conversion of NH₂OH and GeH₂(OH)(GeH₃) to GeH₂(OH)(ONH₂) and GeH₄ in an aqueous medium, pure water as a continuum only, non-dissociated solutes at 1 mol/L by DLPNO-CCSD(T)/CBS//B3LYP-D4 plus ωB97M-V/SMD solvation (remark: checked against only a few measurements) → ΔG at 25 °C -7.2 kJ/mol
the aqueous reaction HF + Sn(OH)3(OSnF2(OH)) → SnF3(OH) + Sn(OH)4, undissociated molecules at 1 mol/L in pure water, no explicit solvent by LC-ωPBE-D3(BJ)/SMD//B3LYP-D4 (remark: checked against only a few measurements; the continuum hydrates HF too weakly) → ΔG at 25 °C -25.0 kJ/mol
conversion of SiF₃(CH₂SiH₃) and H₂O₂ to SiF₃(OCH₂SiH₃) and H₂O in an aqueous medium, pure water as a continuum only, non-dissociated solutes at 1 mol/L by PBE0-D3(BJ)/SMD//B3LYP-D4 (remark: checked against only a few measurements) → ΔG at 25 °C -282.9 kJ/mol
conversion of H₂O₂ and Si(OSiH₃)₃(NHSiH₃) to SiH₃(NH₂) and Si(OOH)(OSiH₃)₃ in an aqueous medium, pure water as a continuum only, non-dissociated solutes at 1 mol/L by PBE0-D3(BJ)/SMD//B3LYP-D4 (remark: checked against only a few measurements) → ΔG at 25 °C -3.7 kJ/mol
aqueous reaction Si(CH3)3(OSi(OH)3) + H3PO4 → Si(OH)(CH3)3 + Si(OH)3(OP(O)(OH)2), pure water as a continuum only, non-dissociated solutes at 1 mol/L by LC-ωPBE-D3(BJ)/SMD//B3LYP-D4 (remark: checked against only a few measurements) → ΔG at 25 °C 14.1 kJ/mol
step Si(OH)₃(OS(O)₂(OH)) + H₂O₂ → H₂SO₄ + Si(OH)₃(OOH) in aqueous medium, pure water as a continuum only, non-dissociated solutes at 1 mol/L by ωB97M-V/SMD//B3LYP-D4 (remark: checked against only a few measurements) → ΔG at 25 °C 9.4 kJ/mol, Eel(products) − Eel(reactants) 18.1 kJ/mol